DFT results

When Os3As2S4 in P2_1/c is calculated with r2SCANh, the total magnetic moment per atom is 0.0 μB per atom.

When Cu16Cd8Sn7MoTe24Se7F in Cm is calculated with r2SCAN+rVV10 (remark: the magnetic order is undecided), the total magnetic moment per atom is 0.0 μB per atom.

We ran DFT-r2SCAN on AcTcGe3 in Pm-3n and found that its total magnetic moment per atom is 0.0 μB per atom.

When BaY2S4 in Pnma is calculated with r2SCAN+rVV10, the total magnetic moment per atom is 0.0 μB per atom.